Relaxed structures from a DFT study of interstitial Li at the P core of the 90° Shockley partial in InP (F-43m)

They can include metastable forms and reference structures, such as a clean host or a free molecule. Learned potentials proposed many of the starting structures, and made any amorphous part.

The defect in the dipole's cell (In288LiP288, charge -3), relaxed in r2SCAN:
577
Lattice="20.4103 -20.5032 0.021 22.9027 20.5032 -0.0398 0 0 16.707" pbc="T T T"
In 23.615 -16.664 0.018
P 16.276 -14.11 0.014
P 23.509 -14.107 0.011
In 18.695 -13.252 0.015
P 11.424 -10.654 0.02
P 18.669 -10.688 0.012
In 21.084 -9.829 0.011
P 21.124 -7.272 0.011
P 28.252 -7.291 0.004
In 30.648 -6.461 0.016
In 8.943 -6.378 0.019
In 16.329 -6.392 0.004
In 23.536 -6.402 0.01
P 23.677 -3.855 0.01
P 30.643 -3.93 0.002
P 37.662 -3.864 -0.005
P 8.844 -3.822 0.022
P 16.472 -3.841 0.001
In 3.965 -2.99 0.01
In 18.922 -2.984 0.01
In 26.072 -2.898 0.015
P 19.35 -0.451 0.006
In 37.38 0.329 -0.006
In 1.134 0.421 0.008
In 8.189 0.403 0.042
In 21.772 0.423 0.009
P 36.833 2.918 0.004
P 22.089 2.979 0.003
P 15 3.112 -0.01
In 24.529 3.831 0.01
In 39.267 3.822 -0.011
In 17.376 3.912 0.005
P 24.61 6.397 0
P 31.927 6.373 0.006
P 17.436 6.455 0.004
In 27.042 7.22 0.007
In 19.83 7.291 -0.003
In 34.332 7.267 -0.016
P 12.639 9.809 -0.012
P 19.834 9.842 -0.005
P 27.057 9.793 -0.007
In 15.033 10.651 0.008
In 22.234 10.689 -0.011
In 29.473 10.658 0.002
P 14.991 13.192 0.034
P 22.179 13.246 -0.021
P 29.437 13.226 -0.015
In 17.361 14.088 -0.012
In 24.584 14.094 -0.023
In 32.972 -2.96 0.088
P 3.556 -0.449 0.074
P 32.749 -0.406 0.089
In 31.963 3.794 0.053
In 14.524 0.603 0.208
Li 34.626 1.186 0.834
In 12.043 0.602 1.476
P 12.739 -3.724 1.935
In 12.661 -6.304 2.035
P 36.061 -0.438 2.019
In 25.461 0.363 1.967
P 11.421 3.046 2.024
In 6.759 3.9 2.039
In 9.069 7.298 2.036
P 17.623 -17.515 2.106
In 20.03 -16.655 2.104
P 19.916 -14.099 2.102
P 27.088 -14.058 2.073
In 15.061 -13.245 2.11
In 22.32 -13.244 2.099
P 15.046 -10.669 2.099
P 22.281 -10.69 2.097
P 29.449 -10.668 2.08
In 31.854 -9.851 2.091
In 10.208 -9.778 2.117
In 17.47 -9.815 2.102
In 24.681 -9.82 2.098
P 17.512 -7.252 2.107
P 24.705 -7.274 2.098
P 31.825 -7.319 2.099
P 10.223 -7.187 2.105
In 19.941 -6.4 2.101
In 27.105 -6.406 2.1
In 34.194 -6.424 2.123
P 27.189 -3.87 2.093
P 5.222 -3.829 2.11
P 20.087 -3.843 2.109
In 22.521 -2.966 2.092
In 29.591 -3.021 2.136
In 7.641 -2.922 2.147
In 15.265 -2.93 2.065
In 36.479 -2.942 2.077
P 15.886 -0.443 2.119
P 22.954 -0.435 2.085
In 4.796 0.427 2.141
In 18.258 0.427 2.111
In 40.899 0.438 2.061
P 25.756 2.939 2.065
P 4.397 2.973 2.08
P 18.509 2.985 2.087
In 28.25 3.695 2.06
In 20.911 3.849 2.087
In 13.784 3.951 2.053
P 28.272 6.306 2.064
P 21.005 6.411 2.083
P 35.54 6.382 2.079
P 13.838 6.484 2.082
In 30.692 7.191 2.113
In 16.241 7.283 2.091
In 23.414 7.263 2.083
P 16.235 9.828 2.096
P 23.436 9.827 2.077
P 30.708 9.787 2.086
In 18.624 10.683 2.08
In 25.85 10.676 2.075
P 18.571 13.234 2.07
P 25.809 13.242 2.068
In 20.961 14.087 2.068
In 28.224 14.111 2.074
P 20.838 16.639 2.052
In 23.224 17.501 2.05
P 22.89 20.052 2.053
P 34.138 -3.889 2.155
P 30.073 -0.529 2.211
P 33.155 2.857 2.164
In 35.618 3.813 2.151
P 7.247 -0.381 2.262
In 32.656 0.204 2.579
P 12.308 -0.424 3.86
In 37.313 0.426 4.016
P 37.684 -3.868 4.144
In 11.632 -2.889 4.094
P 39.751 -0.43 4.142
P 14.922 2.974 4.123
P 7.877 3.104 4.15
In 24.542 3.819 4.142
In 10.266 3.948 4.122
P 10.259 6.488 4.125
In 27.056 7.23 4.136
P 24.44 16.637 4.144
In 19.636 17.521 4.137
P 21.232 -17.523 4.193
In 23.63 -16.662 4.192
P 16.301 -14.088 4.194
P 23.513 -14.108 4.187
In 18.713 -13.238 4.192
In 25.907 -13.244 4.179
P 11.415 -10.684 4.199
P 18.682 -10.679 4.187
P 25.858 -10.695 4.182
In 13.827 -9.774 4.179
In 21.094 -9.824 4.186
In 28.255 -9.846 4.175
P 21.133 -7.27 4.186
P 28.246 -7.314 4.185
P 13.849 -7.188 4.157
In 30.644 -6.496 4.197
In 16.298 -6.367 4.189
In 23.541 -6.394 4.185
In 9.02 -6.25 4.195
P 30.665 -3.993 4.215
P 16.409 -3.805 4.197
P 23.674 -3.846 4.185
P 9.057 -3.642 4.204
In 3.937 -3 4.188
In 18.878 -2.967 4.183
In 26.094 -2.976 4.196
P 3.558 -0.454 4.185
P 19.323 -0.435 4.239
P 26.443 -0.439 4.178
In 1.154 0.428 4.17
In 14.703 0.401 4.197
In 21.759 0.428 4.165
P 29.396 2.901 4.207
P 22.098 2.98 4.165
P 36.911 2.98 4.195
In 17.314 3.835 4.164
In 39.316 3.854 4.165
P 31.9 6.279 4.207
P 17.407 6.396 4.172
P 24.625 6.394 4.156
In 34.301 7.227 4.178
In 12.655 7.308 4.168
In 19.805 7.254 4.168
P 12.638 9.843 4.167
P 19.82 9.812 4.162
P 27.082 9.814 4.15
In 15.035 10.677 4.176
In 22.22 10.669 4.163
In 29.501 10.705 4.161
P 14.992 13.218 4.18
P 22.169 13.227 4.155
P 29.504 13.293 4.154
In 17.369 14.09 4.154
In 24.571 14.08 4.153
In 33.019 -3.05 4.295
In 28.9 0.337 4.279
In 31.903 3.658 4.286
In 8.366 0.587 4.391
P 32.428 -0.667 4.871
In 10.848 0.591 5.662
In 36.523 -3.013 6.244
P 36.314 -0.462 6.165
In 25.277 0.439 6.243
In 40.91 0.438 6.227
P 11.435 3.04 6.183
In 20.901 3.833 6.246
In 13.827 3.864 6.227
P 13.837 6.419 6.235
In 23.415 7.246 6.243
In 9.07 7.288 6.226
P 23.432 9.811 6.246
In 18.626 10.665 6.249
In 25.846 10.657 6.237
P 18.576 13.215 6.233
P 25.8 13.222 6.236
In 20.963 14.086 6.242
In 28.212 14.088 6.235
P 20.841 16.642 6.227
In 23.228 17.508 6.236
P 22.924 20.065 6.239
P 17.631 -17.514 6.296
In 20.037 -16.658 6.288
P 19.917 -14.1 6.283
P 27.087 -14.066 6.281
In 15.067 -13.23 6.277
In 22.322 -13.245 6.278
P 15.046 -10.661 6.263
P 22.282 -10.689 6.276
P 29.451 -10.674 6.263
In 31.853 -9.851 6.281
In 10.206 -9.78 6.283
In 17.471 -9.818 6.271
In 24.682 -9.816 6.266
P 17.512 -7.26 6.264
P 24.705 -7.268 6.275
P 31.844 -7.322 6.283
P 10.22 -7.19 6.281
In 34.234 -6.487 6.318
In 19.937 -6.407 6.269
In 27.11 -6.411 6.274
In 12.658 -6.308 6.269
P 5.2 -3.859 6.265
P 20.069 -3.855 6.263
P 27.206 -3.873 6.292
P 12.726 -3.723 6.275
In 22.496 -2.984 6.263
In 7.608 -2.931 6.269
In 15.23 -2.914 6.307
In 29.581 -2.935 6.264
P 30.117 -0.478 6.324
P 7 -0.441 6.322
P 22.868 -0.444 6.266
In 4.635 0.42 6.308
In 18.096 0.434 6.313
P 4.386 2.978 6.267
P 18.484 2.979 6.257
P 25.695 2.985 6.259
In 28.157 3.83 6.25
In 35.642 3.82 6.289
In 6.758 3.889 6.265
P 21.001 6.398 6.253
P 28.232 6.401 6.252
P 35.559 6.392 6.261
In 30.673 7.219 6.263
In 16.229 7.266 6.256
P 16.23 9.816 6.258
P 30.7 9.807 6.252
P 34.201 -3.961 6.359
P 15.634 -0.377 6.423
P 33.245 2.878 6.388
In 33.926 0.356 6.596
P 10.576 -0.439 8.034
In 28.736 0.393 8.198
In 28.278 -9.808 8.348
P 13.877 -7.241 8.333
P 30.762 -3.871 8.342
P 37.701 -3.924 8.328
In 26.036 -2.973 8.348
In 11.261 -2.91 8.266
P 39.795 -0.456 8.334
In 21.723 0.439 8.344
In 37.397 0.394 8.252
P 29.318 2.942 8.348
P 7.935 2.977 8.33
P 15.006 3.109 8.34
In 24.497 3.842 8.345
In 39.298 3.849 8.345
In 10.295 3.895 8.282
P 10.256 6.44 8.305
P 24.599 6.406 8.347
P 17.439 6.454 8.348
In 34.285 7.222 8.341
In 12.658 7.253 8.324
In 19.837 7.282 8.345
In 27.022 7.251 8.343
P 12.647 9.79 8.328
P 19.835 9.836 8.343
P 27.048 9.816 8.34
In 22.238 10.678 8.339
In 29.47 10.663 8.341
P 22.18 13.236 8.332
P 29.435 13.231 8.332
In 17.385 14.037 8.33
In 24.586 14.083 8.33
P 24.463 16.641 8.323
In 19.645 17.489 8.326
P 21.238 -17.526 8.377
In 23.628 -16.658 8.375
P 16.283 -14.093 8.371
P 23.52 -14.099 8.367
In 18.7 -13.242 8.369
In 25.901 -13.196 8.354
P 11.404 -10.687 8.375
P 18.668 -10.682 8.365
P 25.873 -10.652 8.356
In 13.827 -9.814 8.357
In 21.082 -9.828 8.363
P 21.112 -7.272 8.365
P 28.298 -7.264 8.357
In 8.942 -6.376 8.371
In 16.316 -6.403 8.357
In 23.522 -6.407 8.36
In 30.7 -6.415 8.36
P 23.631 -3.856 8.366
P 8.845 -3.82 8.373
P 16.457 -3.849 8.353
In 3.968 -2.994 8.367
In 18.902 -2.99 8.36
P 3.573 -0.452 8.441
P 19.318 -0.455 8.354
P 26.311 -0.433 8.381
In 1.16 0.424 8.392
In 8.19 0.402 8.394
P 36.896 2.933 8.364
P 22.065 2.986 8.351
In 31.814 3.71 8.386
In 17.384 3.908 8.351
P 31.869 6.316 8.356
In 15.041 10.631 8.358
P 15.005 13.17 8.385
In 33.165 -3.079 8.511
In 14.535 0.599 8.556
P 33.933 -0.619 9.098
In 12.051 0.598 9.825
P 35.955 -0.624 10.118
P 12.738 -3.725 10.289
P 29.861 -0.474 10.292
P 27.085 -14.064 10.427
P 22.283 -10.687 10.448
P 29.444 -10.685 10.432
In 31.856 -9.903 10.432
In 24.683 -9.817 10.447
P 31.836 -7.376 10.427
P 24.707 -7.268 10.444
In 27.111 -6.413 10.437
In 12.659 -6.305 10.388
P 27.195 -3.865 10.424
In 36.503 -3.129 10.42
In 29.596 -3.022 10.41
In 15.263 -2.931 10.422
In 40.892 0.44 10.429
P 4.4 2.97 10.438
P 11.426 3.041 10.375
P 18.508 2.985 10.443
P 25.676 2.993 10.449
In 35.517 3.69 10.417
In 28.14 3.833 10.429
In 6.76 3.895 10.394
In 13.79 3.944 10.405
P 35.497 6.3 10.419
P 21.005 6.41 10.442
P 28.226 6.404 10.441
P 13.842 6.476 10.434
In 30.667 7.222 10.442
In 9.067 7.282 10.387
In 16.247 7.27 10.442
In 23.416 7.259 10.445
P 23.435 9.823 10.434
P 30.699 9.81 10.432
In 18.632 10.667 10.438
In 25.849 10.674 10.437
P 18.577 13.217 10.434
P 25.81 13.239 10.426
In 20.967 14.075 10.425
In 28.225 14.108 10.427
P 20.844 16.63 10.416
In 23.23 17.496 10.411
P 22.882 20.047 10.422
P 17.645 -17.513 10.458
In 20.047 -16.651 10.462
P 19.919 -14.096 10.454
In 15.015 -13.282 10.455
In 22.323 -13.241 10.452
P 15.024 -10.698 10.451
In 10.205 -9.775 10.465
In 17.45 -9.834 10.455
P 17.495 -7.267 10.461
P 10.221 -7.186 10.457
In 34.22 -6.556 10.518
In 19.921 -6.412 10.455
P 20.052 -3.854 10.466
P 5.226 -3.832 10.465
In 22.477 -2.977 10.456
In 7.644 -2.924 10.501
P 15.886 -0.445 10.479
P 22.799 -0.431 10.475
In 4.809 0.426 10.503
In 18.259 0.427 10.476
In 25.212 0.456 10.468
P 33.003 2.859 10.517
In 20.91 3.848 10.454
P 16.24 9.814 10.452
P 34.165 -4.03 10.623
P 7.257 -0.383 10.618
In 32.217 0.385 10.702
P 12.31 -0.423 12.214
In 11.634 -2.887 12.448
P 39.597 -0.445 12.428
In 28.762 0.422 12.369
In 37.108 0.405 12.368
In 23.631 -16.665 12.549
P 16.277 -14.11 12.536
P 23.508 -14.112 12.541
In 18.695 -13.253 12.538
In 25.902 -13.254 12.533
P 11.413 -10.686 12.545
P 18.671 -10.692 12.536
P 25.846 -10.706 12.533
In 28.244 -9.872 12.525
In 13.824 -9.777 12.53
In 21.085 -9.833 12.536
P 21.125 -7.277 12.535
P 28.225 -7.34 12.528
P 13.846 -7.191 12.51
In 30.641 -6.605 12.516
In 16.295 -6.371 12.546
In 23.532 -6.4 12.531
In 9.022 -6.248 12.549
P 30.603 -4.096 12.476
P 37.68 -3.889 12.539
P 23.657 -3.849 12.531
In 3.942 -3.004 12.544
In 26.071 -2.982 12.514
P 3.561 -0.458 12.54
P 26.374 -0.433 12.541
In 1.159 0.425 12.525
P 29.344 2.938 12.52
P 14.923 2.974 12.481
P 22.084 2.986 12.547
P 36.861 2.96 12.481
P 7.879 3.1 12.504
In 17.316 3.832 12.525
In 39.289 3.83 12.485
In 10.269 3.94 12.475
P 17.408 6.392 12.531
P 24.616 6.407 12.537
P 10.258 6.479 12.478
In 34.301 7.225 12.508
In 12.656 7.293 12.523
In 19.805 7.252 12.531
In 27.044 7.251 12.547
P 12.637 9.827 12.523
P 19.82 9.811 12.528
P 27.079 9.829 12.526
In 15.043 10.63 12.548
In 22.222 10.665 12.523
In 29.499 10.712 12.519
P 22.172 13.223 12.514
P 29.505 13.298 12.51
In 17.375 14.06 12.525
In 24.575 14.077 12.512
P 24.445 16.633 12.503
In 19.626 17.513 12.487
P 21.234 -17.527 12.552
P 16.403 -3.808 12.556
P 9.06 -3.641 12.559
In 18.87 -2.969 12.553
P 19.297 -0.434 12.623
In 14.705 0.401 12.556
In 21.722 0.437 12.604
In 24.521 3.836 12.563
In 31.832 3.771 12.592
P 31.869 6.354 12.553
P 15.008 13.165 12.585
In 32.917 -3.179 12.678
In 8.372 0.585 12.747
P 32.211 -0.694 13.096
In 10.851 0.59 14.02
P 30.229 -0.686 14.13
P 36.172 -0.463 14.546
In 40.835 0.431 14.515
P 11.435 3.039 14.54
P 17.594 -17.52 14.628
In 20.013 -16.668 14.634
P 19.902 -14.109 14.63
P 27.084 -14.07 14.635
In 22.309 -13.255 14.629
In 15.077 -13.224 14.626
P 15.053 -10.656 14.614
P 22.27 -10.698 14.627
P 29.444 -10.682 14.617
In 31.849 -9.867 14.635
In 10.21 -9.777 14.632
In 17.477 -9.816 14.624
In 24.67 -9.829 14.618
P 17.52 -7.258 14.617
P 24.689 -7.281 14.621
P 31.821 -7.335 14.64
P 10.222 -7.188 14.634
In 19.945 -6.405 14.625
In 27.091 -6.434 14.618
In 12.66 -6.305 14.622
P 5.204 -3.861 14.622
P 20.087 -3.852 14.62
P 27.139 -3.891 14.622
P 12.725 -3.721 14.631
In 29.549 -3.156 14.56
In 22.517 -2.977 14.635
In 36.459 -3.025 14.608
In 7.611 -2.932 14.624
P 22.94 -0.445 14.643
P 4.387 2.976 14.623
P 18.48 2.98 14.623
P 25.721 2.953 14.641
P 33.241 2.977 14.638
In 20.895 3.838 14.629
In 28.187 3.761 14.644
In 35.656 3.847 14.6
In 6.759 3.885 14.619
In 13.825 3.866 14.584
P 13.834 6.422 14.597
P 20.997 6.402 14.62
P 28.25 6.351 14.63
P 35.569 6.413 14.598
In 30.668 7.239 14.639
In 9.068 7.281 14.578
In 16.23 7.255 14.619
In 23.408 7.254 14.621
P 16.236 9.802 14.633
P 23.432 9.817 14.611
P 30.699 9.821 14.613
In 18.624 10.672 14.614
In 25.847 10.663 14.612
P 18.573 13.225 14.615
P 25.802 13.226 14.599
In 20.962 14.089 14.596
In 28.215 14.087 14.594
P 20.835 16.647 14.576
In 23.222 17.514 14.583
P 22.871 20.067 14.56
In 34.205 -6.491 14.68
P 34.132 -3.951 14.743
In 15.229 -2.914 14.668
P 7.002 -0.442 14.676
In 4.639 0.419 14.66
In 18.084 0.436 14.695
In 33.79 0.452 14.69
P 15.625 -0.375 14.787
In 25.398 0.38 14.754
P 10.574 -0.44 16.391
In 30.15 0.346 16.546
In 11.26 -2.91 16.622
In 10.294 3.901 16.637
P 21.22 -17.529 16.721
In 25.891 -13.208 16.707
P 25.856 -10.667 16.709
In 13.847 -9.793 16.709
In 28.258 -9.828 16.702
P 13.889 -7.225 16.686
P 26.788 -0.471 16.672
P 39.795 -0.453 16.65
P 29.552 2.881 16.657
P 7.936 2.979 16.685
P 10.255 6.446 16.661
In 12.654 7.269 16.683
P 24.459 16.651 16.67
In 19.628 17.491 16.67
